cubic dirubidium selenide by r2SCAN meta-GGA → lowest optical phonon at the zone centre (negative if imaginary) 76.64 cm⁻¹
ordered Hf₀.₅Ti₁.₅VN₃ in Pmm2, #25 by GFN1-xTB (tight binding) → lowest optical phonon at the zone centre (negative if imaginary) 106.5 cm⁻¹